Simulation summary

rev-vdW-DF2 run on *SiClI₂ → *SiClI + *I on C54-TiSi₂(111) (Si-terminated) finished: TS Si···I distance (bond cleavage) = 3.21 angstrom, rigid-slab imaginary frequency at the first-order saddle point, given as a positive number = 33 cm^-1, net Bader charge of the adsorbate at the transition state = -0.57 e, ΔE_ZPE‡ for the forward reaction = -0.01 eV